Calculated properties

We ran MEAM (force field) on the (0001) surface of PtCu3 (space group P63/mmc, no. 194) (4.2 Å film) and found that its E_surf is 1.4 J m⁻². When the (101) surface of ordered NbW0.2Mo0.8 (space group P4/mmm, no. 123) (6.3 Å film) is calculated with hybrid DFT (HSE06) (remark: doubtful), the DOS within ~0.2 eV of E_F is 0.661 states/eV per atom. When a neutral Ga vacancy (site 2 of 3) in HfFe6Ga6 (space group Immm) (26-atom cell) is calculated with DFT-PBEsol, the DOS within ~0.4 eV of E_F is 0.638 states/eV per atom, the spin polarization around the Fermi energy is -27.92 %, the net spin magnetization integrated over the cell is 21.32 μ_B and the largest atomic spin magnetic moment is 1.922 μ_B. We ran DFT-PBEsol on CuAuSn8 (space group C222) and found that its DOS within ~0.4 eV of E_F is 0.434 states/eV per atom and its ΔE_mix vs. Ccce AuSn4 and Ccce CuSn4 is 1.843 meV/atom. When Hf3GaC (space group Cmcm, no. 63) is calculated with PET-OMat-S (machine-learned potential), the E_form is -0.7 eV per atom. We ran DFT-PBEsol on a 2D form of HfSnS4 (space group P21/m, no. 11) (1 layer) (remark: doubtful: it includes the strain energy of another functional's geometry) and found that its E_form is -1.0 eV per atom. We ran PET-MAD-S 1.6 (machine-learned potential) on a neutral Ga vacancy (V_Ga) (site 3 of 4) in Ga6P2As3Sb (space group Pmm2, no. 25) (24-atom cell, from the pure elements) and found that its formation enthalpy is 3.9 eV. We ran r2SCAN+D3(BJ)-ATM on a neutral As antisite on the Ga site (As_Ga) (site 4 of 5) in Ga5AlP2As4 (space group Pmm2, no. 25) (24-atom cell, from the pure elements) and found that its formation enthalpy is 2.6 eV. We ran DFT-PBEsol on the (100) surface of Pb2Sn2SeTe3 (space group C2/m, no. 12) (21.8 Å film) and found that its E_surf is 0.4 J m⁻². We ran DFT-PBEsol on ordered Ga0.2Al0.8Sb (space group I-4m2, no. 119) and found that its calculated VBM–CBM gap is 0.8 eV. Experiment gives Ga0.2Al0.8Sb (alloy, F-43m) a band gap of 1.49 eV (300 K, cast ingot, p-type 8.6e17 to 2.8e18 cm-3, optical). We ran r2SCAN+D4 on the (010) surface of In3Al2P5 (space group Cm) (6.1 Å film) and found that its E_surf is 1.0 J m⁻². When a 2D form of IrSF (space group P3m1, no. 156) (2 layers) is calculated with SevenNet-l3i5+D3(BJ) (machine-learned potential), the cleavage energy E_cl is 0.5 J m⁻².